Simulation summary

crystal & space group & functional & remark & formation energy [eV/atom] \\
\hline
NiCuPt$_3$Fe$_4$ & Cm & BEEF-vdW & doubtful: it includes the strain energy of another functional's geometry & -0.1 \\
PtPdAgB & R3m & DFT-PBEsol & - & -0.1 \\
Sn$_2$Pd$_2$Y & P4/nmm & PET-OMat-S (machine-learned potential) & - & -0.7 \\
Mg4Hf3ZrRh4Ga4 & P-43m & PET-OMat-S (machine-learned potential) & - & -0.5 \\
InLa$_5$Se$_4$ & I4/m & PET-OMat-S (machine-learned potential) & - & -1.7 \\
Al$_6$CoGe$_2$ & P$\bar{6}$2m & DFT (LDA) & doubtful: it includes the strain energy of another functional's geometry & -0.2 \\
W$_2$Ta$_2$C$_3$Si & C2/m & DFT-PBEsol & - & -0.1 \\
Al$_4$RhIr$_2$Ti & R$\bar{3}$m & PET-OMat-S (machine-learned potential) & not the ground state & -0.8 \\
VCsCl$_6$ & F$\bar{4}$3m & DFT (r2SCAN) & - & -1.5 \\
Bi$_3$Pu$_4$Sb & Pm$\bar{3}$m & PET-OMat-S (machine-learned potential) & - & -0.5 \\
Ag$_2$BaSiSTe$_3$ & P1 & DFT (LDA) & doubtful: it includes the strain energy of another functional's geometry & -0.6 \\
AlPdMgBa & R3m & MACE-MPA-0 (machine-learned potential) & - & -0.4 \\